First-principles data

Within r²SCAN+rVV10, zirconium ditelluride (No. 164) is found to have a near-Fermi-level density of states (DOS, window half-width ≈ 0.2 eV) of 0.209 states/eV per atom and an average band velocity magnitude at EF of 3.978 10⁵ m/s.

Within WC, MnCoPtNi (No. 47) (-2.25% biaxial strain in the (100) plane, other dimensions held) is found to have a near-Fermi-level density of states (DOS, window half-width ≈ 0.2 eV) of 1.026 states/eV per atom, an average band velocity magnitude at EF of 2.714 10⁵ m/s, a spin polarization around the Fermi energy of 39.05 % and a largest local magnetic moment (spin contribution) of 2.707 μB.

Within PBEsol, Ga2InAsSb2 (No. 119) (+1.5% shear strain between [001] and [110]) is found to have a near-Fermi-level density of states (DOS, window half-width ≈ 0.2 eV) of 0.386 states/eV per atom and a shear stress component of 0.357 GPa.

Within PBE, WC-type tantalum nitride (-3% biaxial strain in the (0001) plane, other dimensions held) is found to have a near-Fermi-level density of states (DOS, window half-width ≈ 0.2 eV) of 0.029 states/eV per atom, a strain-induced change in total energy of 55.40 meV atom⁻¹ and a ⟨σ∥⟩ (tension positive) of -29.35 GPa.

Within r²SCAN, TiVSiGe (No. 25) (+3.6% biaxial strain in the (001) plane) (remark: doubtful: it relaxed to a cell whose proportions differ from the given one's by over 8%) is found to have a near-Fermi-level density of states (DOS, window half-width ≈ 0.2 eV) of 0.662 states/eV per atom, a strain-induced change in total energy of 30.95 meV atom⁻¹ and a ⟨σ∥⟩ (tension positive) of 8.229 GPa.

Pt2InP (No. 31) was studied in LDA, where its near-Fermi-level density of states (DOS, window half-width ≈ 0.2 eV) equals 0.309 states/eV per atom.

BaAu2 (No. 191) was studied in PBEsol, where its near-Fermi-level density of states (DOS, window half-width ≈ 0.2 eV) equals 0.313 states/eV per atom and its average band velocity magnitude at EF equals 6.922 10⁵ m/s.

Within TPSS, WMo (R-3m) is found to have a near-Fermi-level density of states (DOS, window half-width ≈ 0.2 eV) of 0.754 states/eV per atom and an average band velocity magnitude at EF of 6.792 10⁵ m/s.

Within r²SCAN+rVV10, Ni4GeSi3 (No. 6) is found to have a near-Fermi-level density of states (DOS, window half-width ≈ 0.2 eV) of 0.251 states/eV per atom.

Within r²SCAN, Ta3Nb3Sn2 (No. 25) (+2% uniaxial strain along [100]) is found to have a near-Fermi-level density of states (DOS, window half-width ≈ 0.2 eV) of 1.121 states/eV per atom.

PtCoB2 (No. 31) (on the lattice of FeCoB2) was studied in PBE, where its near-Fermi-level density of states (DOS, window half-width ≈ 0.2 eV) equals 0.535 states/eV per atom.

CoPtSi4 (No. 123) was studied in PBEsol, where its near-Fermi-level density of states (DOS, window half-width ≈ 0.2 eV) equals 0.208 states/eV per atom.

Within LAK, ZrSb2O (Cmmm) is found to have a near-Fermi-level density of states (DOS, window half-width ≈ 0.2 eV) of 0.547 states/eV per atom.

NiZn4 (No. 229) was studied in PBEsol (remark: doubtful), where its near-Fermi-level density of states (DOS, window half-width ≈ 0.2 eV) equals 0.265 states/eV per atom.

Within RPBE, PtPdSnSi (No. 26) is found to have a near-Fermi-level density of states (DOS, window half-width ≈ 0.2 eV) of 0.286 states/eV per atom.

R8 Ge (R-3) was studied in r²SCAN, where its near-Fermi-level density of states (DOS, window half-width ≈ 0.2 eV) equals 0.084 states/eV per atom.

AgCuAl (No. 44) was studied in PBE, where its near-Fermi-level density of states (DOS, window half-width ≈ 0.2 eV) equals 0.231 states/eV per atom and its average band velocity magnitude at EF equals 10.93 10⁵ m/s.

Sc2AgTiN4 (No. 187) was studied in PBEsol, where its near-Fermi-level density of states (DOS, window half-width ≈ 0.2 eV) equals 0.202 states/eV per atom.

Within vdW-DF2, manganese arsenide (No. 194) is found to have a near-Fermi-level density of states (DOS, window half-width ≈ 0.2 eV) of 0.537 states/eV per atom, an average band velocity magnitude at EF of 4.393 10⁵ m/s, a spin polarization around the Fermi energy of -1.53 % and a largest local magnetic moment (spin contribution) of 3.563 μB. In the lab, it shows an ordered moment of 2.7 μB (powder, for Mn, 293 K, form factor extrapolated to H = 0, neutron diffraction).

Within PBE, TaAu7 (No. 229) is found to have a near-Fermi-level density of states (DOS, window half-width ≈ 0.2 eV) of 1.462 states/eV per atom.

Cu2As (No. 129) was studied in r²SCAN+rVV10, where its near-Fermi-level density of states (DOS, window half-width ≈ 0.2 eV) equals 0.318 states/eV per atom.

YNi2Si2 (No. 139) was studied in revTPSS, where its near-Fermi-level density of states (DOS, window half-width ≈ 0.2 eV) equals 0.611 states/eV per atom.

Within PBE, D019 V3Sn (P63/mmc) is found to have a near-Fermi-level density of states (DOS, window half-width ≈ 0.2 eV) of 1.306 states/eV per atom.

cubic cobalt hexafluorozirconate was studied in r²SCAN+rVV10 (remark: doubtful: the run may have ended in a false, metastable or unconverged electronic or spin state), where its near-Fermi-level density of states (DOS, window half-width ≈ 0.2 eV) equals 0.955 states/eV per atom.